The reaction O-SiF3* + H2O → O-SiF2(OH)* + HF (co-reactant's ligand exchange; following O-H* + SiF4 → O-SiF3* + HF; the grafted Si is bonded to one O of the surface) on α-cristobalite SiO2(101) with 4.9 single silanols per nm² (1.63 nm² cell) was studied in r2SCAN+rVV10, where its lower bound on the transition state's imaginary frequency equals 557 cm-1.
The reaction O-H* + O-SiH2(NEt2)* → (O)2SiH2* + HNEt2 (later ligand exchange; following O-H* + SiH2(NEt2)2 → O-SiH2(NEt2)* + HNEt2; the grafted Si is bonded to one O of the surface) on Si(100)-2×1 slab with one OH on every dimer atom on one side of the row and one H on every dimer atom on the other (periodic cell with a 1.18 nm² cross section) was studied in r2SCAN+rVV10 (remark: so low a frequency is only rough), where its lower bound on the transition state's imaginary frequency equals 181 cm-1.